Simulation summary

zinc-blende SiGe (F-43m, #216); HSE06@PBE; computed Eg (direct) 2.463 eV
body-centered tetragonal ZnO, (100) surface, 5.6 Å film; HSE06@PBE; computed Eg (direct) 3.148 eV; vs observed: bulk ZnO (P63mc): band gap 3.2 eV (300 K)
Hf1 O4 Si1 (Cmmm, #65), (010) surface, 6.5 Å film; DFT-LDA; computed Eg (direct) 1.897 eV
Cs2SnI6 double perovskite, (111) surface, 13.9 Å film; HSE06@PBE; computed Eg (direct) 1.205 eV
Ge2 O8 Si1 Zr1 (Cmmm, #65); HSE06@PBE; computed Eg (direct) 4.091 eV
Ge1 S2 Sb2 Te2 (R3m, #160), 2D sheet, 1 layer; HSE06 hybrid DFT; computed Eg (direct) 1.030 eV
Cs1 O2 Sb1 (C2/c, #15), (001) surface, 9.4 Å film; DFT (PBEsol); computed Eg (direct) 2.369 eV
lonsdaleite (C), (0001) surface, 12.5 Å film, hydrogen-capped; HSE06@PBE; computed Eg (direct) 3.018 eV; vs observed: bulk C (diamond, Fd-3m): smallest direct gap 7.12 eV (single crystal, 133 K, reflectance)